monoclinic C4O2Se4 (space group P2_1/c), (010) biaxial strain, ε = +0.75% by rVV10 -> ΔE vs. the undeformed cell 0.310 meV atom⁻¹, half-trace of the in-plane stress tensor (compression negative) 0.342 GPa
tetragonal Fe2SrBaO6 (space group P4/mmm), under +6.75% shear between [001] and [100] by HSE12s -> calculated band gap Eg 0.00 eV
tetragonal Sn4V (space group I-42m), [100] axis strained uniaxially by +1% by PBEsol -> DOS near EF (about ±0.4 eV) 0.624 states/eV per atom, ΔE vs. the undeformed cell 0.436 meV atom⁻¹, σ (uniaxial, tension positive) 0.414 GPa
tetragonal BiFe2O (space group I4_1/amd) by SOGGA11 -> DOS near EF (about ±0.2 eV) 1.137 states/eV per atom, maximum site-projected spin moment 2.246 Bohr magnetons
TiCu4 (space group I4/m), +1.5% biaxial strain in the (001) plane by BLYP -> DOS near EF (about ±0.2 eV) 0.511 states/eV per atom
tetragonal MoNb2Al (space group P4/mmm) by r²SCAN -> longitudinal acoustic velocity (polycrystalline average) 6.054 km/s, polycrystalline transverse sound velocity 3.091 km/s, elastic Debye temperature θD 402.4 K
rhombohedral Nb2CSe2 (space group R-3m), (0001) biaxial strain, ε = +1% by rev-vdW-DF2 -> ΔE vs. the undeformed cell 2.833 meV atom⁻¹, half-trace of the in-plane stress tensor (compression negative) 2.705 GPa
trigonal AlZnCuO3 (space group P3m1) by HSE06+D3(BJ) -> calculated Eg^dir 1.804 eV
Ti2Si3 (space group P-4c2) by PBEsol -> DOS near EF (about ±0.4 eV) 0.779 states/eV per atom
monoclinic Ga5InHg2Sr2 (space group C2) by r2SCAN+SOC -> formation energy from the elements -0.46 eV per atom
orthorhombic SnRhCuSe4 (space group Imma) by MACE-MPA-0 (machine-learned potential) -> frequency of the lowest Γ-point optical mode (negative values denote imaginary frequencies) 48.49 1/cm
orthorhombic Hg3PbS2Se2 (space group Pmm2), Amm2-ordered by PBEsol -> formation energy from the elements -0.19 eV per atom
tetragonal ordered Ga0.2Al0.8N (space group I4/m), [100] axis strained uniaxially by -3% by HSE06 -> cell parameter along the c axis 4.113 angstrom, theoretical density 4.944 g cm⁻³, average nearest-neighbor distance 1.965 angstrom, shortest center-to-vertex distance in the Al coordination polyhedron 1.947 angstrom, maximum first-shell bond length around aluminum 2.057 angstrom, avg. transverse strain εT 0.858 %
rhombohedral AlCu5Ir (space group R3m) by HSE06 -> cell volume per atom 12.8 Å³ per atom
monoclinic GaAlRu4La4 (space group C2) by PET-OMat-S (machine-learned potential) -> formation energy from the elements -0.39 eV per atom
orthorhombic Nb3SnPb2O9 (space group Cmmm), under +1.12% shear between [100] and [001] by r²SCAN -> DOS near EF (about ±0.4 eV) 0.364 states/eV per atom, ΔE vs. the undeformed cell 0.084 meV atom⁻¹, shearing stress (τ) 0.211 GPa